Relaxed structures from a DFT study of the aqueous cleavage of the Si-Si bond of Si(OH)2-Si on an edge of a ten-atom cage cut from silicon and capped with H, as on a (100) face (a cluster model of silicon) by acid hydrolysis with H3O⁺; 3 further explicit waters

They can include metastable forms and fragments. Learned potentials proposed many of the starting structures.

The reactants' complex (25 H, 6 O and 10 Si atoms, charge +1, singlet), relaxed in B3LYP-D4 in a continuum of water:
41
pbc="F F F"
O 0.542 1.529 -1.403
Si -0.491 0.582 -0.507
O -1.811 1.481 0.002
Si 0.544 -0.152 1.468
Si -0.973 -1.508 2.634
Si -1.615 -3.316 1.281
Si 0.294 -4.549 0.687
Si 1.792 -3.192 -0.508
Si 2.44 -1.385 0.845
Si 0.738 -2.415 -2.458
Si -1.179 -1.187 -1.886
Si -2.667 -2.532 -0.666
O -0.396 4.038 -2.215
O 0.428 4.673 0.128
O -1.301 3.609 1.659
O 2.428 2.961 0.012
H 1.269 1.996 -0.924
H -2.5 1.715 -0.641
H 0.936 1.031 2.289
H -2.167 -0.706 3.018
H -0.341 -2.018 3.882
H -2.56 -4.189 2.038
H -0.104 -5.716 -0.149
H 0.957 -5.07 1.915
H 2.998 -3.988 -0.882
H 3.141 -1.897 2.056
H 3.386 -0.504 0.105
H 1.671 -1.552 -3.234
H 0.364 -3.575 -3.314
H -1.842 -0.647 -3.109
H -3.104 -3.689 -1.496
H -3.877 -1.742 -0.307
H -0.177 3.082 -2.131
H -0.255 4.264 0.796
H -1.358 4.076 -2.332
H 0.044 4.506 -0.814
H 1.251 4.093 0.169
H -1.562 2.811 1.139
H -0.92 3.268 2.483
H 3.223 3.245 -0.469
H 2.75 2.568 0.84

The products' complex (25 H, 6 O and 10 Si atoms, charge +1, singlet), relaxed in B3LYP-D4 in a continuum of water:
41
pbc="F F F"
O -2.965 -1.189 0.383
Si -1.372 -1.703 0.345
O -0.685 -0.799 -0.822
Si -0.27 -1.306 2.355
Si 1.83 -2.348 2.399
Si 3.312 -1.372 0.866
Si 3.566 0.895 1.412
Si 1.506 1.992 1.177
Si -0.094 1.021 2.595
Si 0.897 2.025 -1.095
Si 1.903 0.345 -2.399
Si 2.566 -1.652 -1.354
O -3.059 2.985 -0.01
O -1.339 -3.323 0.057
O -3.757 0.784 -1.099
O -2.091 0.146 -2.996
H -3.769 3.368 0.53
H -2.423 -0.464 -3.676
H -1.123 -1.855 3.449
H 2.396 -2.224 3.772
H 1.666 -3.799 2.104
H 4.63 -2.058 1.005
H 4.063 1.021 2.811
H 4.572 1.527 0.512
H 1.663 3.41 1.619
H 0.278 1.34 4.002
H -1.426 1.64 2.334
H 1.397 3.327 -1.631
H -0.578 2.04 -1.256
H 1.019 0.022 -3.554
H 3.719 -2.19 -2.133
H 1.496 -2.68 -1.404
H -3.476 1.671 -0.653
H -2.32 2.843 0.605
H -3.17 0.634 -1.91
H 3.146 0.945 -2.969
H -1.79 -3.69 -0.72
H -3.521 0.03 -0.464
H -3.613 -1.664 0.927
H -1.167 -0.535 -1.639
H -1.617 0.845 -3.476

The reactants' complex (25 H, 6 O and 10 Si atoms, charge +1, singlet), relaxed in B3LYP-D4 in a continuum of water:
41
pbc="F F F"
O 0.699 1.591 -2.226
Si -0.294 0.706 -1.285
O -1.591 1.751 -0.715
Si 0.687 -0.084 0.699
Si -1.038 -0.98 2.012
Si -2.13 -2.678 0.812
Si -0.572 -4.351 0.272
Si 1.139 -3.464 -1.071
Si 2.232 -1.744 0.093
Si 0.222 -2.606 -3.056
Si -1.365 -0.956 -2.54
Si -3.06 -1.833 -1.172
O 2.518 2.872 3.373
O 2.428 3.157 -1.033
O -1.486 3.113 1.305
O 1.262 4.089 1.215
H 1.368 2.213 -1.795
H -2.278 2.08 -1.323
H 1.368 1.04 1.397
H -1.991 0.108 2.371
H -0.476 -1.541 3.271
H -3.216 -3.258 1.654
H -1.255 -5.456 -0.455
H 0.016 -4.913 1.52
H 2.122 -4.534 -1.408
H 2.865 -2.288 1.325
H 3.3 -1.144 -0.754
H 1.294 -2.019 -3.905
H -0.439 -3.695 -3.824
H -1.933 -0.342 -3.774
H -3.763 -2.929 -1.894
H -4.051 -0.766 -0.866
H 2.69 1.947 3.132
H -1.564 2.38 0.198
H 3.394 3.237 3.576
H 2.67 3.929 -1.566
H 2.001 3.524 -0.211
H -2.144 3.831 1.306
H -1.683 2.565 2.086
H 0.338 3.781 1.268
H 1.713 3.669 1.984

An intermediate (25 H, 6 O and 10 Si atoms, charge +1, singlet), relaxed in B3LYP-D4 in a continuum of water:
41
pbc="F F F"
O 2.652 1.197 -0.27
Si 1.65 1.098 -1.606
O 2.484 1.873 -2.79
Si 1.077 -1.107 -2.163
Si -1.175 -1.314 -2.841
Si -2.688 -2.272 -1.313
Si -1.641 -3.984 -0.1
Si 0.133 -3.05 1.12
Si 1.793 -2.561 -0.458
Si -0.55 -1.128 2.286
Si -1.507 0.508 0.892
Si -3.432 -0.639 0.203
O 0.158 3.413 2.294
O 0.35 2.025 -1.178
O 2.03 1.624 2.17
O 0.405 4.299 -0.137
H 3.527 0.777 -0.3
H 2.224 1.754 -3.717
H 1.914 -1.406 -3.365
H -1.659 0.031 -3.263
H -1.146 -2.163 -4.068
H -3.799 -2.854 -2.126
H -2.633 -4.611 0.819
H -1.13 -5.059 -0.999
H 0.693 -4.076 2.052
H 3 -1.969 0.184
H 2.222 -3.832 -1.11
H -1.36 -1.605 3.451
H 0.714 -0.619 2.931
H -2.049 1.424 1.983
H -4.366 0.256 -0.548
H -4.282 -1.329 1.225
H -0.704 2.959 2.362
H 1.307 2.343 2.242
H 0.205 4.026 3.049
H -0.323 1.531 -0.549
H 1.266 4.74 -0.267
H 2.258 1.467 1.178
H 1.642 0.791 2.518
H 0.318 4.067 0.849
H 0.421 3.375 -0.641
